SrPbBr2F2 (P4mm, #99) by DFT-r2SCAN -> fluorine 2p occupation number per atom 5.7, DOS-weighted average of E − E_VBM over occupied F 2p states -3.38 eV
AgAu2Sn2 (Immm, #71) by DFT-r2SCAN -> tin 5p occupation number per atom 2.6, occupied Sn 5p band center relative to the Fermi level -3.40 eV